Computed values

With PET-OMat-S (machine-learned potential), we obtain for Zr₄RhGa [P4/mcc, No. 124] a polycrystalline shear modulus in the Voigt-Reuss-Hill approximation of 27.57 GPa, a Hill-averaged Young's modulus of 76.17 GPa, a C11 of 154.5 GPa, a C12 of 89.61 GPa, a C13 of 82.29 GPa and a C33 of 145.0 GPa. Calculations on Ga₆AlN₆Sb [R3m, No. 160] with GAM yield a density of states within about 0.4 eV of the Fermi energy of 0.094 states/eV per atom. Calculations on Zr4HfAlN6 [C2/m] (-0.5% biaxial strain in the (001) plane) with PET-OMAD-S (machine-learned potential) yield an average volume per atom of 12.5 Å³/atom. With MACE-MPA-0 (machine-learned potential), we obtain for ZrCdAl2 [P4/mmm] a softest optical mode frequency at q = 0 (negative if unstable) of 121.1 cm-1. With BEEF-vdW, we obtain for Nb₃MoRu₂ [P4/mmm, No. 123] (+2% biaxial strain in the (001) plane) (remark: doubtful) a density of states within about 0.2 eV of the Fermi energy of 0.882 states/eV per atom. With r²SCAN, we obtain for ZnSnBi₂ [Pmmn, No. 59] a crystallographic density Dx of 9.090 g/cm³, a mean nearest-neighbour distance of 3.002 angstrom, a lattice parameter a of 3.413 angstrom, a unit-cell edge length b of 6.084 angstrom, a length of lattice vector c of 10.59 angstrom and a ⟨d⟩ from the Zn site to its 8 NNs of 3.106 angstrom. Calculations on C4H6N4O3S2 [P-1] (at 4 GPa) with rVV10 yield a calculated electronic band gap of 2.92 eV. Calculations on SrCaMg4Al4N8 [P1] (+1.5% biaxial strain in the (001) plane) with r²SCANh yield a calculated direct band gap of 3.654 eV. With MACE-MPA-0 (machine-learned potential), we obtain for MgCu₂TiSe₄ [I4̄, No. 82] a C44 of 20.36 GPa, a ν (Hill average) of 0.364, a longitudinal sound velocity vl (polycrystalline) of 4.035 km s⁻¹, a transverse sound velocity vt of the polycrystalline aggregate of 1.866 km s⁻¹ and a Debye temperature from elastic constants of 218.3 K. With HSE, we obtain for Pd2Pb3 [P63/mmc] a density of states within about 0.2 eV of the Fermi energy of 0.321 states/eV per atom, a polycrystalline shear modulus in the Voigt-Reuss-Hill approximation of 21.64 GPa, a Hill-averaged Young's modulus of 59.26 GPa, a C11 of 95.48 GPa, a C12 of 61.80 GPa and a C13 of 64.27 GPa. Calculations on C₂BrNO [P1̄, No. 2] (on the lattice of C2ClNO) with rev-vdW-DF2 yield a calculated direct band gap of 2.414 eV. Calculations on Mo₂Co₃Al [Cmmm, No. 65] with SOGGA yield a density of states within about 0.2 eV of the Fermi energy of 0.803 states/eV per atom. Calculations on In4Al2PSb5 [P3m1] with PBEsol0 yield a calculated direct band gap of 0.587 eV. Calculations on half-Heusler TiNiPb [F-43m] with r²SCAN yield a hole effective mass mh* harmonically averaged over directions of 0.764 mₑ, a polycrystalline shear modulus in the Voigt-Reuss-Hill approximation of 61.17 GPa, a Hill-averaged Young's modulus of 157.7 GPa, a C11 of 215.5 GPa and a C12 of 79.40 GPa. Calculations on Ca₂TeF₂ [P3̄m1, No. 164] with r²SCAN yield a calculated electronic band gap of 1.88 eV. Calculations on Li2CuSbS4 [Pc] (+2% biaxial strain in the (001) plane, other dimensions held) with GGA-PBEsol yield a strong-absorption edge at α = 10 × 10⁴ cm⁻¹ of 1.423 eV, a power reflection coefficient at 589 nm of 17.23 %, a 589 nm refractive index of 2.261, a k (589 nm) of 0.541, a 193 nm refractive index of 1.799 and a k (193 nm) of 1.707. Calculations on silicon tetrabromide [I4̄3m, No. 217] (at 2 GPa) with LDA yield an average electron effective mass of 0.99 mₑ. Calculations on Y₂Pt₂In [Immm, No. 71] with r²SCAN yield an average volume per atom of 22.0 Å³/atom. With evGW0@r²SCAN, we obtain for Ag2InF5 [Cmcm] (-1% biaxial strain in the (010) plane) a calculated electronic band gap of 4.15 eV. With r²SCAN, we obtain for Mo2Ni [I4/mcm] (-0.8% biaxial strain in the (001) plane) an average volume per atom of 13.9 Å³/atom. With r²SCAN, we obtain for Sn₃CuAg₂ [R3̄c, No. 167] a lattice parameter a of 7.469 angstrom, a length of lattice vector c of 16.13 angstrom, a crystallographic density Dx of 8.122 g/cm³ and a mean nearest-neighbour distance of 2.727 angstrom. Calculations on MnCoFe₂ [P4/mmm, No. 123] (-0.75% uniaxial strain along [001]) with GGA-PBEsol yield a net magnetization of 1.85 μB per atom. Calculations on SnCl₃Br [Pmn2₁, No. 31] (at 1 GPa) with HSE06+D3 yield a lattice parameter a of 7.620 angstrom, a unit-cell edge length b of 6.635 angstrom, a length of lattice vector c of 6.261 angstrom, a crystallographic density Dx of 3.200 g/cm³, a mean nearest-neighbour distance of 2.317 angstrom and a shortest Cl–X distance (X in the first shell) of 2.291 angstrom. Calculations on Ir₂Co₃Rh [Pmm2, No. 25] with MACE-MPA-0 (machine-learned potential) yield an average volume per atom of 12.9 Å³/atom. Calculations on SbAs₃Se₆ [P2₁/m, No. 11] (+0.8% uniaxial strain along [100]) with HSE06+D3 yield a maximum distance from Sb to its first-shell neighbors of 2.657 angstrom and an average Poisson strain of -0.286 %. Calculations on Ga3AlSe3S [P3m1] (+1.5% biaxial strain in the (0001) plane) with r²SCAN+D3(BJ) yield a strain energy Es of 4.103 meV/atom and a ⟨σ∥⟩ (tension positive) of 1.852 GPa. Calculations on C₁₀H₁₄O₄Pt [P1̄, No. 2] with r²SCAN+rVV10 yield a softest optical mode frequency at q = 0 (negative if unstable) of 59.62 cm-1. Calculations on TaCuAl [Imma, No. 74] with HSE yield a Debye temperature from elastic constants of 448.6 K. With GGA-PBEsol, we obtain for MgCd₃SeTe₃ [R3m, No. 160] an average electron effective mass of 0.08 mₑ. With GGA-PBEsol, we obtain for MnIrNiAl [Pmmm] a net magnetization of 1.09 μB per atom. Calculations on PtCo₃Al₄ [Im3̄m, No. 229] with HISS yield a density of states within about 0.2 eV of the Fermi energy of 0.176 states/eV per atom, a spin polarisation near the Fermi level of 13.18 % and a largest single-site spin moment (m_max) of 1.460 μB. With mTASK, we obtain for cesium dibromoiodide [P6₃/mmc, No. 194] an average electron effective mass of 2.32 mₑ.